Simulation summary

crystal	symmetry	case	functional	remark	substitution energy [eV]
AuSb2	Pa-3	Ag_Au, 1-in-8 replacement	SevenNet-l3i5 (machine-learned potential)	-	0.51
Pb2SnI6	P3m1	Al_Pb (site 2 of 2), 1-in-8 replacement	vdW-DF-C09	doubtful: it includes the strain energy of another functional's geometry	0.89
AuAlV2O7	C2	Zr_V, 1-in-6 replacement	PBEsol	-	-1.24
ordered Al1.5Ga0.5O3	R3	Si_Ga, 1-in-4 replacement	PBEsol+D3(BJ)	doubtful: it includes the strain energy of another functional's geometry	1.46